DFT results

compound; space group; case; functional; remark; result
Ag2TeO3 (silver tellurite); P2_1/c; -; an optimally tuned hybrid (PBE-based, with a spin-orbit correction); -; min. direct gap minus Eg (optimally tuned hybrid DFT) 0.23 eV
SrPd5Ge2; Immm; -; r2SCAN; -; magnetization M 0.00 μB/atom
Tl2Te3O7; P-1; -; r2SCANh; -; "optical permittivity ε_opt 4.45; lowest optical phonon frequency ω_opt(Γ) 24 cm^-1; highest zone-centre vibrational frequency including the LO shift 796 cm^-1"
Zn3BeSe4 (211) surface; P-43m; -; r2SCAN; -; surface energy per unit area 0.66 J m⁻²
BiIrO4; C2/c; -; r2SCAN; -; formation energy from the elements -1.03 eV/atom
Sc3SiSe2; C2/c; -; r2SCAN; -; "λ⟨ω²⟩ (r2SCAN, with any SOC correction) 147 meV²; logarithmic average phonon frequency ω_log in r2SCAN, including any spin-orbit correction 23.0 meV"
Bi2MgTiO6 (bismuth magnesium titanate); R3; -; DD-r2SCANH with spin-orbit coupling; -; theoretical band gap Eg 4.08 eV
Rb2Mg2Te3; C2/c; -; r2SCAN+rVV10; -; lattice contribution to the thermal conductivity at 300 K, maximized over direction (Boltzmann equation, r2SCAN functional) 0.64 W/m-K
Ag3Au2; P-1; (10-2) surface; r2SCAN; -; work function Φ 4.67 eV
HoFe2B2; I4/mmm; -; r2SCAN+rVV10; 4f moments left out; magnetization M 0.63 μB/atom
cubic Laves phase HfFe2; -; -; PBEsol; -; "ρph(300 K) along the most conductive axis 19.90 μΩ cm; mean current spin polarization ⟨P⟩ (e-ph scattering only) 11 %; magnitude of the mean spin polarization P of the phonon-limited conductivity 11 %; highest spin polarisation of the phonon-limited conductivity along any direction 11 %"
zinc-blende MgSe; F-43m; temperature: 300; PBEsol; -; κL along the c axis at 300 K from the phonon BTE with PBEsol 18.25 W/m-K
ScPd4Al3 (0001) surface; R-3m; -; r2SCAN; -; surface energy per unit area 1.52 J m⁻²
Mn3Co4Ge (11-20) surface; R-3m; -; r2SCAN; -; work function Φ 4.44 eV
YRu2Ge2; I4/mmm; -; r2SCAN; -; magnetization M 0.00 μB/atom
Y6N5; C2/m; (021) surface; r2SCAN; -; work function Φ 2.88 eV